Simulation summary

r2SCAN meta-GGA run on Sc₂₃TcSe₂₄S₂₄ (space group P1, No. 1) (remark: the magnetic order is undecided) finished: net magnetic moment = 0.03 μB/atom
r2SCAN meta-GGA run on RbZnCl₃ (space group P2₁, No. 4) finished: electronic permittivity by r2SCAN = 2.34
r2SCAN meta-GGA run on magnesium dimolybdate (space group P2₁/c, No. 14), Cu interstitial finished: binding energy of one added Cu atom = -1.71 eV, volume that one added Cu atom takes up = 1.4 Å³, change of the cell's net moment with one Cu atom added = 1 μB
r²SCAN+rVV10 run on Er2CuAl (space group Fm-3m), (111) surface finished: surface energy = 1.41 J/m2
r2SCAN meta-GGA run on monoclinic HfO2 (space group P21/c) finished: depth of the self-trapped hole's level = 1.34 eV, hole self-trapping energy = 0.402 eV
r2SCAN meta-GGA run on nickel (111), slab: large finished: adsorption energy of H by r2SCAN = -0.51 eV, adsorption energy of CO by r2SCAN = -1.762 eV, adsorption energy of H less that of CO by r2SCAN = 1.26 eV
r2SCAN meta-GGA run on scandium monosilicate (100) (space group C2/c, No. 15) (remark: about 0.4 eV more on a face of like energy) finished: semilocal electron affinity = 1.82 eV, semilocal ionisation energy = 6.92 eV
r2SCAN meta-GGA run on Gd7Ni8AlO16 (space group P-1) finished: density = 6.39 g/cm³, energy above competing phases = 296 meV/atom, cohesive energy = 5.87 eV/atom
r2SCAN meta-GGA run on Ta3Os2 (space group I4/mmm) finished: bulk modulus = 276 GPa
r2SCAN meta-GGA run on Ti₄N₅ (space group I4/m, No. 87) finished: surface energy of the lowest termination of the easiest face at the N-rich limit = 1.07 J/m², work function of the lowest termination of the easiest face at the N-rich limit = 3.46 eV
r2SCAN meta-GGA run on Fe₃Ga₂ (space group R3̄m, No. 166), B interstitial finished: binding energy of one added B atom = -0.39 eV, volume that one added B atom takes up = 10.2 Å³, change of the cell's net moment with one B atom added = -0.98 μB
r2SCAN meta-GGA run on La₂FeGaO₆ (space group P2₁/c, No. 14) finished: shear modulus = 85 GPa, Young's modulus = 220 GPa